Simulation summary

crystal	symmetry	system	method	surface formation energy [J/m^2]
Sc5Ni4Si6	Immm	(013) surface, no spin	r²SCAN	1.73